Simulation summary

compound  symmetry  system  method  remark  result
ordered Ge0.5Si0.5O2  P21/c  substitutional Sb on the Si site, substituted fraction x = 1/6  DFT-PBE  -  theoretical width of the largest electronic gap close to EF 1.946 eV; theoretical energy of the lowest unoccupied state relative to the highest occupied state 0.000 eV
TiNiSi4  P4/mmm  substitutional Cu on the Ni site, substituted fraction x = 1/4  DFT (r2SCAN)  -  ΔE_sub 1.57 eV
(110) NaSi2N3 surface  Cmc21  14.3 Å thick layer  DFT (LDA)  doubtful: it includes the strain energy of another functional's geometry  surface formation energy 1.67 J m-2
TaC  P63/mmc  -  DFT-PBE  -  DOS within ~0.2 eV of EF 0.430 states/eV per atom; average vF 6.241 10⁵ m/s
CuPt-ordered In2AsSb  R3m  Sn substituting for Sb, 1 in 7  MACE-MPA-0 (machine-learned potential)  -  ΔE_sub 0.41 eV
Li3Mg2  C2/m  -  MACE-MPA-0 (machine-learned potential)  -  bulk modulus B 24 GPa
(100) Sr4As2O surface  I4/mmm  9.7 Å thick layer  PBE+D4  -  ionization potential (IP) 2.56 eV
BiSbBr6  R3  -  PET-OMAD-S+D3(BJ) (machine-learned potential)  -  isotropic shear modulus μ (Hill approximation) 7.66 GPa; E_VRH 19.55 GPa; C11 26.92 GPa; C12 11.29 GPa; C13 7.96 GPa; C33 24.01 GPa